We ran r²SCAN+rVV10 on the etch step (*Si)Si(OH)3 + H2O2(g) → *Si(OH) + Si(OH)4(g) (H2O2 breaking the last Si-Si back bond; once the site has reacted with 2 H2O) on H/Si(111) at a coverage of one H on every top-layer Si atom (1.15 nm² supercell) (remark: its k-points omit Γ, so the gap may be too wide) and found that its E_HOMO − E_vac of the slab before reaction is -4.87 eV and its E_LUMO (slab, before reaction, vs. vacuum) is -3.36 eV.
When the reaction NH2* + aniline → NHPh* + NH3 (surface group's replacement) on α-cristobalite SiO2(101) with 4.9 NH2 per nm² (1.63 nm² cell) is calculated with r²SCAN+rVV10 (remark: the surface is metastable, as it has a lower form), the E_HOMO − E_vac of the slab before the reaction step is -5.93 eV, the pre-reaction slab LUMO (vs. vacuum) is -0.50 eV, the highest occupied level of the slab relative to the vacuum level after the reaction and removal of any gaseous product is -5.04 eV and the slab LUMO energy relative to vacuum after the reaction step (any gaseous product removed) is -0.91 eV.